Calculated properties

| compound | case | functional | remark | result |
|---|---|---|---|---|
| TiN(111) with θ(O) = 1 at the next N sites and θ(H) = 1/3 on top of the O | reaction O-H* + Ru(dmbd)(CO)3 → O-Ru(CO)3(dmbd·H)* (Ru(dmbd)(CO)3 = tricarbonyl(2,3-dimethylbutadiene)ruthenium), 0.93 nm² of surface per supercell | RPBE//r2SCAN+rVV10 | r2SCAN+rVV10 missed its lab check on barriers; crowded by its periodic images | activation barrier from the adsorbed state 2.49 eV; apparent barrier (transition state vs. separated reactants) 2.74 eV |
| Si(100)(2×1) saturated with one OH/H pair per dimer (all OH on one side of the row) | reaction O-H* + MoCl5 → O-MoCl4* + HCl, 1.18 nm² of surface per supercell | HSE06-D3(BJ)//r2SCAN+rVV10 | r2SCAN+rVV10 missed its lab check on barriers; a lower, reacted state exists; includes a surface proton's move; other bonds change too | activation barrier from the adsorbed state 0.76 eV |
| β-Si3N4(0001) with 6.0 OH and 6.0 NH per nm², carrying the product of O-H* + Mo(NMe2)4 → O-Mo(NMe2)3* + HNMe2 | reaction Mo(NMe2)3* + H2 → MoH(NMe2)2* + HNMe2, 1.50 nm² of surface per supercell | HSE06-D3(BJ)//r2SCAN+rVV10 | not checked against measurements; a bond of the adsorbed molecule is much longer than in the gas; the precursor's own reaction is doubtful; the slab has a lower form | activation barrier from the adsorbed state 0.92 eV |
| a-HfO₂ (6.7 OH/nm²) | reaction C4H11O3Si* + H* → C4H10 + H2O3Si* at a full inhibitor layer of butyltrihydroxysilane (bound by Si(nBu)(OH)3 + OH* → SiC4H11O3* + H2O; 4.2 per nm²), 1.19 nm² of surface per supercell | optB88-vdW//r2SCAN+rVV10 | r2SCAN+rVV10 missed its lab check on layers' densities and losses; a higher saddle may lie on the way; one patch of a glass that a learned potential made; other bonds change too | activation energy Ea 2.76 eV |
| clean Ru(0001) surface | reaction C5H14NSi* → CH2* + C4H12NSi* at a full inhibitor layer of (dimethylamino)trimethylsilane (bound by SiMe3(NMe2) → SiC5H14N* + ½ H2; 1.9 per nm²), 1.57 nm² of surface per supercell | optB88-vdW//r2SCAN+rVV10 | r2SCAN+rVV10 missed its lab check on layers' densities and losses; a lower path may exist | activation energy Ea 0.30 eV |
| product state of O-H* + CoCp(CO)2 → O-Co(CO)₂* + CpH on a-SiO₂ at 4.1 OH nm⁻² | reaction Co(CO)2* + H2 → CoH(CO)2* + H* (with that H on an atom that held the fragment), 1.45 nm² of surface per supercell | ωB97M-V//r2SCAN+rVV10 | not checked against measurements; a higher saddle may lie on the way; a lower path may exist; one patch of a glass that a learned potential made; other bonds change too; the precursor's own reaction is doubtful; the slab has a lower form | activation barrier from the adsorbed state 0.94 eV; apparent barrier (transition state vs. separated reactants) 0.90 eV |